DFT results

missing O atom near the interface of Al2O3 on In0.5Ga0.5As(001) terminated by cations, 3.3 Å into the amorphous Al2O3 from interface 2, the lower cation-terminated (001) face of In0.5Ga0.5As against Al2O3, at a site bonded to 3 Al; DFT-HSE06 (remark: one site in one model; shallow levels aren't counted; a nearby site is lower; a lower state of another sort isn't counted; a lower structure may be missing); stable charge across the gap of In0.5Ga0.5As: 2 e